r2SCAN+rVV10 gives Fm-3m CaS(100) on Fm-3m PbS(100) a work of separation of 1.02 J/m², a shortest film–substrate distance of 2.82 Å and an interface dipole of -0.589 eV.
r2SCAN+rVV10 predicts that the MgO (100)/LaCuO$_{2}$ (01$\bar{1}$2) interface has a work of separation of 0.848 J/m², a shortest film–substrate distance of 2.07 Å and an interface dipole of 0.0897 eV.
r2SCAN+rVV10 gives the ScS (100)/Sr (0001) interface a work of separation of 1.00 J/m², a shortest film–substrate distance of 2.93 Å and a ΔΦ (ScS relative to Sr) of -0.0721 eV.
r2SCAN+rVV10 gives the RbF (100)/ScF$_{3}$ (110) interface, lattice match 2 a work of separation of 0.924 J/m², a shortest film–substrate distance of 1.98 Å and an interface dipole of -4.03 eV.
r2SCAN+rVV10 gives the body-centered cubic W (110)/HfSiO$_{4}$ (110) interface, lattice match 2 (remark: this method failed a lab check: work of separation) a work of separation of 1.67 J/m².
r2SCAN+rVV10 gives the SiC$_{2}$N$_{4}$ (100)/Ge (100) interface, lattice match 2 a work of separation of 0.641 J/m², a shortest film–substrate distance of 1.89 Å and an interface dipole of 0.468 eV.
r2SCAN+rVV10 gives the Ba$_{2}$ZrO$_{4}$ (001)/Ba$_{5}$Nb$_{4}$O$_{15}$ (0001) interface a work of separation of 0.729 J/m², a shortest film–substrate distance of 2.53 Å and an interface dipole of 0.125 eV.
r2SCAN+rVV10 predicts that Fm-3m Pd(111) on Pm-3m ScAl3(111) has a work of separation of 4.45 J/m², a shortest film–substrate distance of 2.32 Å and a ΔΦ (Pd relative to ScAl$_{3}$) of 0.934 eV.
r2SCAN+rVV10 predicts that Fm-3m Au(111) on Fm-3m NaI(100), fit 2 (remark: this method failed a lab check: work of separation) has a work of separation of 0.488 J/m².
r2SCAN+rVV10 gives the cubic CdS (110)/MgB$_{7}$ (010) interface a work of separation of 2.26 J/m², a shortest film–substrate distance of 1.98 Å and an interface dipole of 0.662 eV.
r2SCAN+rVV10 gives P63mc CdS(11-20) on R-3m SrNiF6(10-10) a work of separation of 0.565 J/m², a shortest film–substrate distance of 2.29 Å and an interface dipole of -1.20 eV.
r2SCAN+rVV10 predicts that the cubic ZnS (100)/La$_{2}$Si$_{2}$O$_{7}$ (011) interface, lattice match 2 has a work of separation of 1.28 J/m², a shortest film–substrate distance of 1.97 Å and an interface dipole of 3.23 eV.